First-principles data

Within r²SCAN+rVV10, an F atom (in FXe; bonded to Xe) of reacted XeF2 (split into FXe (on O) and F (on Si)) on a-SiO2 functionalized with OH at 4.1 groups/nm² (adsorbate coverage of 0.69 per nm²) (remark: one small patch, and a learned potential made the glass; the surface is metastable, as it has a lower form; other products may be lower) is found to have a d(F–Xe) of 2.00 Å and a z coordinate relative to the highest non-hydrogen atom of the slab without adsorbate of 3.3 Å.
Within r²SCAN+rVV10, an F atom (bonded to Xe, and to Al of the surface) of intact adsorbed XeF2 on bare α-Al2O3 (0001) substrate (adsorbate coverage of 0.73 per nm²) (remark: at best metastable, as a reacted form is lower) is found to have a d(F–Xe) of 2.24 Å, an interatomic distance of the F-Al bond (adsorbate to substrate) of 1.79 Å and a z coordinate relative to the highest non-hydrogen atom of the slab without adsorbate of 2.1 Å.
Within r²SCAN+rVV10, an F atom (bonded to Xe; one of 2 alike) of gaseous xenon difluoride (XeF2) (isolated gas-phase molecule) is found to have a d(F–Xe) of 1.99 Å.
Within r²SCAN+rVV10, an F atom (bonded to Xe, and to Hf of the surface) of intact adsorbed XeF2 on a-HfO2 functionalized with OH at 6.7 groups/nm² (adsorbate coverage of 0.84 per nm²) (remark: one small patch, and a learned potential made the glass; at best metastable, as a reacted form is lower) is found to have a d(F–Xe) of 2.04 Å, an interatomic distance of the F-Hf bond (adsorbate to substrate) of 2.45 Å and a z coordinate relative to the highest non-hydrogen atom of the slab without adsorbate of -0.9 Å.